When Al2Ir (space group P4/mmm, #123) is calculated with WC, the density of states within about 0.2 eV of the Fermi level is 0.326 states/eV per atom.

When alpha-Ti (+3.6% shear strain between [0001] and [1-100]) is calculated with r2SCAN, the density of states within about 0.2 eV of the Fermi level is 0.925 states/eV per atom, the mean Fermi velocity is 3.062 10⁵ m/s, the energy relative to the unstrained cell is 3.865 meV/atom and the shear stress is 1.949 GPa.

We ran PBE on TaNbAsP (space group Pmm2, #25) (-0.8% uniaxial strain along [010]) (remark: doubtful) and found that its density of states within about 0.2 eV of the Fermi level is 0.141 states/eV per atom.

When ZrN (space group P63/mmc) (on the lattice of NbN) is calculated with AM05, the density of states within about 0.2 eV of the Fermi level is 0.292 states/eV per atom.